Calculated properties

| formula | system | theory | remark | harmonic frequency [1/cm] |
|---|---|---|---|---|
| hydroxylated α-cristobalite SiO2(101) (single silanols, 4.9 OH/nm²) | loss peak (mostly the symmetric C-H stretch of CH3 bonded to N) in the infrared difference spectrum (after less before, reacting groups only, field normal to the surface, 20 cm-1 line width) of the step O-Mo(NMe2)3* → O-MoH(NMe2)2* + MeN=CH2 (earlier: Mo(NMe2)4 binds at O-H and loses NMe2 as HNMe2), cell area 1.6 nm² | r2SCAN+rVV10 | such values missed their lab check in r2SCAN+rVV10; the product may have lower forms | 2956 |